Computed values

| Compound | Case | Functional | Remark | log10 θ$_{eq}$ of the intact molecule at 250 °C, neglecting reactions |
|---|---|---|---|---|
| methyl-functionalized amorphous SiO$_{2}$ (model of SiOCH) with 2.8 Si-CH$_{3}$/nm² and 1.4 OH/nm² | (2,4-dimethylpentadienyl)(ethylcyclopentadienyl)ruthenium adsorbed, cell footprint 1.45 nm², gas pressure set to 10 Pa | transition-state theory on HSE06-D3(BJ)//r²SCAN+rVV10 | not checked against measurements; one patch of a glass that a learned potential made; the slab may have a lower form | -5.3 |